| crystal | symmetry | system | functional | remark | result |
|---|---|---|---|---|---|
| monoclinic Hf2NiSi2 | No. 12 | under biaxial strain of -2.4% in the (001) plane | PET-OMat-S (machine-learned potential) | - | E(ε) − E(0) 19.45 meV/atom; average in-plane stress (tensile positive) -8.535 GPa |
| Mo3Cr2 | P4/mmm | - | SevenNet-l3i5 (machine-learned potential) | - | heat of formation 0.0 eV atom⁻¹ |
| orthorhombic CaAuO2 | No. 65 | - | PBEsol | - | heat of formation -1.6 eV atom⁻¹ |
| B2 TiRu | Pm-3m | +4.5% shear strain between [110] and [001] | HSE06 | - | DOS within ~0.2 eV of EF 0.152 states/eV per atom; mean Fermi velocity ⟨vF⟩ 8.550 10⁵ m/s |
| Mn5Fe6Si | Immm | - | PBEsol | - | volume 11 A^3/atom |
| tetragonal ordered TaW0.8Mo0.2 | No. 123 | - | r²SCAN | - | DOS within ~0.2 eV of EF 0.696 states/eV per atom; Voigt–Reuss–Hill shear modulus 67.34 GPa; polycrystalline Young's modulus (Hill) 185.6 GPa; c11 365.9 GPa; c12 197.8 GPa; c13 198.7 GPa |
| rhombohedral Ca2Rh3Zn | No. 166 | - | PBEsol+SOC | - | DOS within ~0.2 eV of EF 0.835 states/eV per atom |
| orthorhombic V2NiRu7Si6 | No. 42 | under biaxial strain of -0.75% in the (001) plane | OFR2 | - | DOS within ~0.4 eV of EF 0.546 states/eV per atom |
| orthorhombic Au7Cu | No. 69 | - | HSE06 | - | computed electronic band gap 0.0 eV |
| tetragonal MgNi2Ga | No. 123 | - | RPA@r2SCAN | - | energy relative to the ordered Fm-3m structure 16.06 meV/atom |
| infinite-layer YNiO2 | P4/mmm | - | AM05+U | doubtful | net magnetization 0.0 μB per atom |
| orthorhombic Fe3Pt | No. 71 | - | PBEsol+DMFT | - | computed electronic band gap 0.0 eV |